{"formula": "Al", "sg": "Fm-3m", "case": "interstitial He at the 1/2⟨110⟩ edge dislocation, Burgers vector 1/2⟨110⟩, line along ⟨112⟩, glide plane (111), one defect per 9.8 Å of line", "xc": "r2SCAN on PBEsol geometries", "remark": "this method missed its lab check", "segregation energy to the dislocation, sign chosen so that positive means attraction [eV]": 1.34}
{"formula": "hexagonal SiC", "sg": "P6₃mc, #186", "case": "S substituting for C at the Si-core vacancy-type Frank partial dislocation, 4H polytype, b = 1/4[0001], u = ⟨11-20⟩, stacking-fault plane (0001), lowest-energy core model found, linear defect density 1 per 12.3 Å", "xc": "HSE06 on r2SCAN geometries", "remark": "the same calculation in r2SCAN missed its lab check in Si", "binding energy to the dislocation (positive = attractive) at a Fermi level 0.59 eV above the VBM [eV]": 1.78, "binding energy to the dislocation (positive = attractive) at a Fermi level 2.27 eV above the VBM [eV]": 2.78}
{"formula": "GaAs", "sg": "F-43m", "case": "Cd on Ga's site at the Ga core of the 90° Shockley partial, Burgers vector 1/6⟨112⟩, line along ⟨110⟩, glide plane (111), core structure: glide set, with the double-period reconstruction, one defect per 16.0 Å of line", "xc": "dielectric-dependent r2SCAN hybrid on r2SCAN geometries", "remark": "the same calculation in r2SCAN missed its lab check in Si; includes the potential of a charged line, which depends on the cell", "defect–dislocation binding energy at midgap E_F, q = +1 at the core and q = -1 in the bulk, positive for attraction [eV]": 0.33}
{"formula": "cubic InP", "sg": "F4̄3m, #216", "case": "Li_i at the 90° P-core Shockley partial, Burgers vector 1/6⟨112⟩, line along ⟨110⟩, glide plane (111), core structure: glide set, with the double-period reconstruction, one defect per 16.7 Å of line", "xc": "HSE06 on r2SCAN geometries", "remark": "the same calculation in r2SCAN missed its lab check in Si; includes the potential of a charged line, which depends on the cell", "binding energy to the dislocation (positive = attractive) at a Fermi level 0.55 eV above the VBM [eV]": -0.11, "binding energy to the dislocation (positive = attractive) at a Fermi level 1.35 eV above the VBM [eV]": 0.75}
{"formula": "cubic GaSb", "sg": "F4̄3m, #216", "case": "S_Sb substitutional defect at a 30° Shockley partial with Ga core, Burgers vector 1/6⟨112⟩, line along ⟨110⟩, glide plane (111), core structure: glide set, with its core atoms paired along the line, one defect per 17.3 Å of line", "xc": "HSE06 on r2SCAN geometries", "remark": "the same calculation in r2SCAN missed its lab check in Si; includes the potential of a charged line, which depends on the cell; an electronic state is unsure", "binding energy to the dislocation (positive = attractive) at a Fermi level 0.1 eV above the VBM [eV]": 0.50, "binding energy to the dislocation (positive = attractive) at a Fermi level 0.69 eV above the VBM [eV]": 0.50}
{"formula": "hexagonal GaN", "sg": "P6₃mc, #186", "case": "Y_Ga at a perfect a-type screw dislocation in the basal plane, Burgers vector 1/3⟨11-20⟩, line along ⟨11-20⟩, core structure: shuffle set, in the middle of a six-membered ring, one defect per 12.7 Å of line", "xc": "r2SCAN meta-GGA", "remark": "this method missed its lab check in Si", "defect–dislocation interaction energy at defect charge q = 0, with attraction counted as positive [eV]": 1.73}
{"formula": "cubic AlSb", "sg": "F4̄3m, #216", "case": "V_Sb at the Al core of the 30° Shockley partial dislocation, Burgers vector 1/6⟨112⟩, line along ⟨110⟩, glide plane (111), core structure: glide set, with its core atoms paired along the line, one defect per 17.5 Å of line", "xc": "dielectric-dependent r2SCAN hybrid on r2SCAN geometries", "remark": "the same calculation in r2SCAN missed its lab check in Si; includes the potential of a charged line, which depends on the cell", "defect–dislocation interaction energy at defect charge q = -1, with attraction counted as positive [eV]": 1.04}
{"formula": "cubic Si", "sg": "Fd3̄m, #227", "case": "Pt interstitial at the 90° Shockley partial dislocation, Burgers vector 1/6⟨112⟩, line along ⟨110⟩, glide plane (111), core structure: glide set, with the single-period reconstruction, one defect per 15.4 Å of line", "xc": "HSE06 on r2SCAN geometries", "remark": "the same calculation in r2SCAN missed its lab check; the clean core has a lower form, which was corrected for", "binding energy to the dislocation (positive = attractive) at a Fermi level 0.1 eV above the VBM [eV]": 1.23, "binding energy to the dislocation (positive = attractive) at a Fermi level 0.98 eV above the VBM [eV]": 1.31}
{"formula": "C", "sg": "Fd-3m", "case": "Co on C's site at the 90° Shockley partial, Burgers vector 1/6⟨112⟩, line along ⟨110⟩, glide plane (111), core structure: glide set, with the double-period reconstruction, one defect per 10.1 Å of line", "xc": "dielectric-dependent r2SCAN hybrid on r2SCAN geometries", "remark": "the same calculation in r2SCAN missed its lab check in Si", "defect–dislocation interaction energy at defect charge q = 0, with attraction counted as positive [eV]": 3.06}
{"formula": "hexagonal AlN", "sg": "P6₃mc, #186", "case": "V substituting for Al at a c-type threading screw dislocation (TSD), Burgers vector b = [0001], ξ ∥ [0001], most stable core structure found, defect spacing of 10.0 Å along the dislocation line", "xc": "dielectric-dependent r2SCAN hybrid on r2SCAN geometries", "remark": "the same calculation in r2SCAN missed its lab check in Si", "defect–dislocation interaction energy at defect charge q = 0, with attraction counted as positive [eV]": 1.42}
{"formula": "Pt", "sg": "Fm-3m", "case": "Y on Pt's site at the 1/2⟨110⟩ 60° dislocation, Burgers vector 1/2⟨110⟩, line along ⟨110⟩, glide plane (111), one defect per 8.3 Å of line", "xc": "DFT (PBEsol)", "remark": "the same calculation in r2SCAN missed its lab check in other metals", "segregation energy to the dislocation, sign chosen so that positive means attraction [eV]": 0.80}
{"formula": "hexagonal Zr", "sg": "P6₃/mmc, #194", "case": "Au_Zr at the prismatic ⟨a⟩ edge dislocation, Burgers vector b = 1/3⟨11-20⟩, dislocation line ∥ [0001], glide plane (11̄00), defect spacing along the line 10.2 Å", "xc": "RPBE on PBEsol geometries", "remark": "the same calculation in r2SCAN missed its lab check in other metals", "segregation energy to the dislocation, sign chosen so that positive means attraction [eV]": 0.78}
{"formula": "cubic Ge", "sg": "Fd3̄m, #227", "case": "Bi_Ge at the 90° Shockley partial, Burgers vector 1/6⟨112⟩, line along ⟨110⟩, glide plane (111), core structure: glide set, with the double-period reconstruction, one defect per 16.1 Å of line", "xc": "dielectric-dependent r2SCAN hybrid on r2SCAN geometries", "remark": "the same calculation in r2SCAN missed its lab check in Si; an electronic state is unsure", "defect–dislocation interaction energy at defect charge q = +1, with attraction counted as positive [eV]": 0.39}
{"formula": "BAs", "sg": "F-43m", "case": "P on B's site at the B core of the 90° Shockley partial, Burgers vector 1/6⟨112⟩, line along ⟨110⟩, glide plane (111), core structure: glide set, with the double-period reconstruction, one defect per 13.5 Å of line", "xc": "r2SCAN meta-GGA", "remark": "this method missed its lab check in Si; includes the potential of a charged line, which depends on the cell", "binding energy to the dislocation (positive = attractive) at a Fermi level 0.11 eV above the VBM [eV]": 2.39, "binding energy to the dislocation (positive = attractive) at a Fermi level 0.54 eV above the VBM [eV]": 2.39}
{"formula": "cubic AlAs", "sg": "F4̄3m, #216", "case": "substitutional Fe on the Al site at the Al-core 30° Shockley partial, Burgers vector 1/6⟨112⟩, line along ⟨110⟩, glide plane (111), core structure: glide set, with its core atoms paired along the line, one defect per 16.1 Å of line", "xc": "dielectric-dependent r2SCAN hybrid on r2SCAN geometries", "remark": "the same calculation in r2SCAN missed its lab check in Si; includes the potential of a charged line, which depends on the cell", "defect–dislocation binding energy at midgap E_F, q = +1 at the core and q = -1 in the bulk, positive for attraction [eV]": 0.63}
{"formula": "Au", "sg": "Fm-3m", "case": "Sc on Au's site at the 1/2⟨110⟩ edge dislocation, Burgers vector 1/2⟨110⟩, line along ⟨112⟩, glide plane (111), one defect per 10.0 Å of line", "xc": "r2SCAN on PBEsol geometries", "remark": "this method missed its lab check in other metals", "segregation energy to the dislocation, sign chosen so that positive means attraction [eV]": 0.09}
{"formula": "ZnSe", "sg": "F-43m", "case": "interstitial Cu at the perfect screw dislocation, Burgers vector 1/2⟨110⟩, line along ⟨110⟩, lowest core structure found, one defect per 16.0 Å of line", "xc": "HSE06 on r2SCAN geometries", "remark": "the same calculation in r2SCAN missed its lab check in Si; the core shifts or is rebuilt, so it depends on the defects' spacing", "defect–dislocation interaction energy at defect charge q = +1, with attraction counted as positive [eV]": 0.90}
{"formula": "cubic BN", "sg": "F4̄3m, #216", "case": "B-site C at a perfect (undissociated) screw dislocation, b = 1/2⟨110⟩, line direction ⟨110⟩, lowest-energy core structure found, one defect per 10.2 Å of line", "xc": "r2SCAN meta-GGA", "remark": "this method missed its lab check in Si", "binding energy to the dislocation (positive = attractive) at a Fermi level 1.66 eV above the VBM [eV]": 0.90, "binding energy to the dislocation (positive = attractive) at a Fermi level 3.68 eV above the VBM [eV]": 3.82}
{"formula": "hexagonal ZnO", "sg": "P6₃mc, #186", "case": "V_Zn at the perfect basal screw dislocation, Burgers vector 1/3⟨11-20⟩, line along ⟨11-20⟩, core structure: shuffle set, in the middle of a six-membered ring, one defect per 12.9 Å of line", "xc": "r2SCAN meta-GGA", "remark": "this method missed its lab check in Si", "defect–dislocation interaction energy at defect charge q = -2, with attraction counted as positive [eV]": 0.94, "defect–dislocation interaction energy at defect charge q = 0, with attraction counted as positive [eV]": 0.90, "defect–dislocation interaction energy at defect charge q = -1, with attraction counted as positive [eV]": 0.90}
{"formula": "cubic Ag", "sg": "Fm3̄m, #225", "case": "N_i at the pure edge dislocation, b = (1/2)⟨110⟩,, Burgers vector b = 1/2⟨110⟩, ξ = ⟨112⟩, glide on (111), linear defect density of 1 per 9.9 Å", "xc": "r2SCAN on PBEsol geometries", "remark": "this method missed its lab check", "segregation energy to the dislocation, sign chosen so that positive means attraction [eV]": 0.32}
{"formula": "Ta", "sg": "Im-3m", "case": "Ar on Ta's site at the 1/2⟨111⟩ edge dislocation, Burgers vector 1/2⟨111⟩, line along ⟨112⟩, glide plane (110), one defect per 8.0 Å of line", "xc": "RPBE on PBEsol geometries", "remark": "the same calculation in r2SCAN missed its lab check", "segregation energy to the dislocation, sign chosen so that positive means attraction [eV]": 1.24}
{"formula": "Mo", "sg": "Im-3m", "case": "Pd on Mo's site at the ⟨100⟩ edge dislocation, Burgers vector ⟨100⟩, line along ⟨011⟩, glide plane (011), one defect per 8.9 Å of line", "xc": "DFT (PBEsol)", "remark": "the same calculation in r2SCAN missed its lab check in other metals", "segregation energy to the dislocation, sign chosen so that positive means attraction [eV]": 1.28}
{"formula": "cubic GaP", "sg": "F4̄3m, #216", "case": "substitutional Si on the Ga site at the Ga-core 30° Shockley partial, Burgers vector 1/6⟨112⟩, line along ⟨110⟩, glide plane (111), core structure: glide set, with its core atoms paired along the line, one defect per 15.4 Å of line", "xc": "r2SCAN meta-GGA", "remark": "this method missed its lab check in Si; includes the potential of a charged line, which depends on the cell", "defect–dislocation interaction energy at defect charge q = +1, with attraction counted as positive [eV]": 0.68}